At the r2SCAN+D3(BJ) level, v_Te× in trigonal TaMoS3Te in P3m1 (24 atoms per supercell, pure elements as reference) shows a formation energy of 2.20 eV.